Computed values

At the MACE-MPA-0 (machine-learned potential) level, HfMo3N4 in P2/m shows a shear modulus (Hill average) of 160.7 GPa and a Young's modulus (Hill average) of 417.6 GPa.
According to GGA-PBEsol, Mg4O8SiSn in F-43m has a shear modulus (Hill average) of 81.35 GPa, a Young's modulus (Hill average) of 208.7 GPa, an elastic constant C11 of 245.0 GPa, an elastic constant C12 of 117.8 GPa and an elastic constant C44 of 95.94 GPa.
At the RPBE level, Au2NNa in P4/mmm (remark: doubtful) shows a shear modulus (Hill average) of 18.99 GPa, a Young's modulus (Hill average) of 50.92 GPa, an elastic constant C11 of 148.9 GPa, an elastic constant C12 of 70.60 GPa, an elastic constant C13 of 9.63 GPa and an elastic constant C33 of 66.99 GPa.
At the MACE-MPA-0 (machine-learned potential) level, IrRuSi2 in Pmn2_1 shows a shear modulus (Hill average) of 121.2 GPa, a Young's modulus (Hill average) of 309.0 GPa, a Poisson's ratio (Hill average) of 0.275, a longitudinal speed of sound in a polycrystal of 6.140 km/s, a transverse speed of sound in a polycrystal of 3.420 km/s and an elastic Debye temperature of 470.4 K.